Calculated properties

monoclinic TiPt2Zn2 (#12), (100) face, 9.2 Å film by PBEsol -> surface energy 1.89 J/m²
orthorhombic ScZr2In3 (#65), (100) face, 4.4 Å film by PBEsol -> surface energy 1.36 J/m²